Simulation summary

| formula | symmetry | case | theory | remark | result |
|---|---|---|---|---|---|
| YMn2O6 | P-31m | - | HSE06 hybrid DFT | - | maximum spin magnetic moment on a single atom 2.682 μB |
| Ti3MoCu2 | P4/mmm | (110) facet, film thickness 8.9 Å | SG4 | - | calculated band-gap energy 0.00 eV |
| CsRbI2Cl12 | R-3m | - | DFT (PBEsol) | - | E_form -0.75 eV/atom |
| Pt7In3 | P-1 | Ni substituting for Pt (site 1 of 4), 1 in 21 | optPBE-vdW | - | N(E) within ~0.4 eV of EF 0.564 states/eV per atom |
| Au2GeSb | R-3m | neutral antimony vacancy (VSb), 28-site supercell | HSE06 hybrid DFT | doubtful: the cell's symmetry or starting geometry may have kept it from a lower structure | N(E) within ~0.4 eV of EF 0.434 states/eV per atom |
| Ta3NbFe12 | Im-3m | - | PBEsol+DMFT | - | max. long-lived d moment (PM state) 0.745 μB; max. instantaneous d moment 1.894 μB; quasiparticle mass enhancement 1/Z 2.102 |
| Nb4GaTe6Se2 | Imm2 | neutral Nb vacancy (next to 3 Nb, 1 Se and 5 Te), 26-atom cell | r2SCAN meta-GGA | - | N(E) within ~0.4 eV of EF 0.575 states/eV per atom |
| TiMoAl2 | Imm2 | (010) facet, film thickness 10.5 Å | DFT (PBEsol) | - | work function φ 4.40 eV |